Calculated properties

Crystal, Space group, System, Functional, Remark, Result
a-InGaZnO4 obtained at a quenching rate of 270 K ps⁻¹, -, "O atom (bonded to 2 Ga and 1 Zn; 3.36 Å from the defect) at an O vacancy holding two H (charge +2; as one H on metal and a hydroxyl; the missing O was bonded to 3 Zn; nearest metals Zn at 1.8 Å, Zn at 2.2 Å, Zn at 2.5 Å, Zn at 3.2 Å and In at 3.7 Å)", r2SCAN, such values missed their lab check; a learned potential made the glass, quadrupole coupling C_Q of ¹⁷O 4.30 MHz; field-gradient asymmetry η 0.40
the gas-phase reaction Ti2F8 → 2 TiF4, -, -, ωB97M(2)//PBE0-D3(BJ), not checked against measurements, dissociation enthalpy at 298 K 37.6 kJ/mol
the reaction SiBr4* → SiBr3* + Br* on Mo(110), -, -, optB88-vdW//rev-vdW-DF2, "the same calculation in rev-vdW-DF2 missed its lab check; it probably has a faster way to split; no saddle, as the path falls straight to the products; a reactant or product has no intact minimum; further bonds break past the saddle", energy of the proposed path's top relative to the gas-phase reactant -3.90 eV
"gaseous tricarbonyl(1,3-cyclohexadiene)ruthenium (Ru(chd)(CO)3)", -, "C atom (bonded to O and Ru; one of 3 alike), isolated molecule", RPBE ΔSCF on r2SCAN+rVV10 geometries, "its lab check passed, but lacked some of these elements", "core-level C 1s binding energy (from the vacuum level, calibrated to one measured line) 292.72 eV; core-level C 1s binding-energy shift (relative to C bonded to 4 H in gaseous CH4) 1.88 eV"
LaPd5, #191, r2SCAN structure, r2SCAN+SOC, -, mean Fermi velocity 3.70 ×10⁵ m/s
Co, P63/mmc, "free-standing 0.4 nm thick (0001) film, 2 atomic layers, 300 K, current along [11-20]", r2SCAN on rescaled PBEsol geometries, not checked against measurements, ballistic conductance per width (Fermi level shifted by -0.2 eV) 5.85 G₀/nm; ballistic conductance per width (Fermi level shifted by -0.1 eV) 5.79 G₀/nm; ballistic conductance per width (Fermi level shifted by +0.1 eV) 5.31 G₀/nm; ballistic conductance per width (Fermi level shifted by +0.2 eV) 5.43 G₀/nm
bare TiN(100) slab, -, "reaction [C4H12NSi]* + Zr(NMe2)4 → NMe2* + [C4H12NSi]Zr(NMe2)3* (Zr(NMe2)4 = tetrakis(dimethylamido)zirconium) at a full inhibitor layer of bis(dimethylamino)dimethylsilane (bound by SiMe2(NMe2)2 → SiC4H12N* + C2H6N*; 1.1 per nm²), 1.78 nm² cell, gas at 10 Pa", transition-state theory on optB88-vdW//r2SCAN+rVV10, "not checked against measurements; a higher saddle may lie on the way; from a constrained structure, not a true saddle; other bonds change too; with estimated vibrations", log10 of the reverse rate constant in s⁻¹ (250 °C) -1.0
vacuum-separated HfO2 (110) slab containing 7 cation planes and constructed from the cubic structure (space group Fm-3m), -, "bare, held to its symmetry", r2SCAN+rVV10, the same calculation in HSE06 missed its lab check; keeps its phase only while its symmetry is held; the k-mesh can miss a band edge, "ionisation energy (from the bulk band edge, mean of both faces) 5.59 eV"
beta-trisilicon tetranitride, #176, "substitutional palladium impurity at the silicon site (Pd(Si)), net spin 2 μB at charge 0 and 3 μB at charge -1", HISS + one-dimensional multiphonon theory with HSE06 coupling, "the spin is unsure; other routes probably dominate; such values missed their lab check badly, and real capture can be far faster", direct multiphonon capture cross-section at 300 K (hole capture at charge -1) 2.6e-17 cm²
clean InN(11-20), -, "reaction Si (adatom) + In (top layer) → Si (top layer) + In (adatom) (incorporation of an adatom), 1.40 nm² cell", r2SCAN+rVV10, includes a rearrangement of the surface, mean length of the Si atom's bonds to the host (in the top layer) 1.68 Å
amorphous In-Ga-Zn oxide (In:Ga:Zn = 5:1:3), -, metal with a share of the trapped electrons at an O vacancy (charge 0), HSE06 ΔSCF on r2SCAN geometries, not checked against measurements; a learned potential made the glass, "core-level Ga 2p binding-energy shift (relative to its element's mean in the defect-free film, mean over 4 sites where that is Ga) -0.31 eV; core-level Ga 2p binding-energy shift (relative to its element's mean in the defect-free film, lowest of 4 sites where that is Ga) -0.85 eV; core-level Ga 2p binding-energy shift (relative to its element's mean in the defect-free film, highest of 4 sites where that is Ga) 0.00 eV; scatter (1σ) of the core-level Ga 2p binding-energy shift (over 4 sites where that is Ga) 0.40 eV"
SiGe (space group F-43m) doped with Tl to 1.5×10²¹ cm⁻³ (6.25% substitution of Si), -, "ordered alloy, periodic array of neutral dopants, at the undoped r2SCAN lattice, no spin-orbit coupling", LAK on r2SCAN geometries, "not checked against measurements; the mass is rough, as the band is strongly mixed", "band velocity relative to the undoped band's (corrected for the array's band folding, at the Fermi surface) 0.96"
clean (2 × 1) Si(001) surface, -, "band of the Si-H stretch of SiH bonded to Ge and two Si (one mode per cell) at the reacting site after the step SiH3CH3(g) → SiH2CH3* + H* (at the two atoms of one dimer (bare Si and bare Ge)), 2.4 nm² cell", rev-vdW-DF2, the product may have lower forms, harmonic wavenumber 2076 cm-1
interstitial H in the W(110) subsurface, -, "1.8 H atoms/nm², most stable site 2.15 to 4.3 Å deep", rev-vdW-DF2, -, vibrational frequency of H in the fixed host (lowest of three modes) 1139 cm⁻¹; vibrational frequency of H in the fixed host (middle of three modes) 1520 cm⁻¹; vibrational frequency of H in the fixed host (highest of three modes) 1530 cm⁻¹
unsupported 8-cation-layer (010) slab cleaved from ferroelectric o-ZrO2 (Pca21), -, "polar axis c, with 2 H2O taken up on each face per 27 Å² cell", LDA on r2SCAN+rVV10 geometries, not checked against measurements, energy relative to the bulk monoclinic (P21/c) phase and free H2O at 0 K -54.0 meV per cation; energy of the crystal that it was cut from relative to the bulk monoclinic (P21/c) phase 40.1 meV per cation
t-phase HfO2 (P42/nmc) with 18.8% In (cation-site basis) and 4.69% compensating O vacancies (O-site basis), -, "stress-free, one quasi-random Hf26In6O61 cell", r2SCAN, "not checked against measurements; the tetragonal cell is distorted, and is tetragonal only on average", shortest edge of the pseudocubic cell 5.095 Å; middle edge of the pseudocubic cell 5.112 Å; longest edge of the pseudocubic cell 5.120 Å